Calculated properties

Q: What does DFT-r2SCAN give for strontium thiogallate (SrGa$_2$S$_4$) (space group I-4)?
A: The net spin moment is 0.0 μ_B/atom.

Q: What does DFT-PBE give for KPt$_2$Ge$_2$ (space group I4/mmm)?
A: The net spin moment is 0.0 μ_B/atom.

Task: estimate the r²SCAN+rVV10 result for K$_2$I$_3$Br (space group C2/m).
Answer: net spin moment 0.0 μ_B/atom

Q: What does DFT-r2SCAN give for Ru$_3$Al$_2$Si$_2$ (space group I4/mmm)?
A: The net spin moment is 0.0 μ_B/atom.

Task: estimate the DFT-r2SCAN result for B2BaO5Pd (space group C2, No. 5).
Answer: net spin moment 0.0 μ_B/atom

Q: What does DFT-r2SCAN give for NaMgP (space group Pnma)?
A: The net spin moment is 0.0 μ_B/atom.

Q: What does DFT-r2SCAN give for Ba$_5$Au$_2$O$_8$ (space group I4/mmm)?
A: The net spin moment is 0.0 μ_B/atom.

Q: What does DFT-r2SCAN give for BeSi$_2$As$_2$ (space group I4$_1$/amd)?
A: The net spin moment is 0.0 μ_B/atom.

Task: estimate the DFT-PBEsol result for BaLaOs2N4 (space group P4/mmm).
Answer: net spin moment 0.0 μ_B/atom

Q: What does DFT-r2SCAN give for Bi$_2$Hg$_3$Se$_2$Cl$_8$ (space group C2/m)?
A: The net spin moment is 0.0 μ_B/atom.

Task: estimate the DFT-r2SCAN result for ThRhIn$_5$ (space group P4/mmm).
Answer: net spin moment 0.0 μ_B/atom

Q: What does r²SCAN+D4 give for ZnGaSe$_2$ (space group P3m1)?
A: The net spin moment is 0.0 μ_B/atom.

Task: estimate the DFT-PBE result for Sr$_2$BeMoN$_4$ (space group I-4).
Answer: net spin moment 0.0 μ_B/atom

Task: estimate the DFT-r2SCAN result for Ba$_2$PtGa (space group R3m).
Answer: net spin moment 0.2 μ_B/atom

Q: What does HSE06+D3 give for LuSeBr (space group Pmmn)?
A: The net spin moment is 0.0 μ_B/atom.

Q: What does rev-vdW-DF2 give for LiBeN (space group P4/nmm)?
A: The net spin moment is 0.0 μ_B/atom.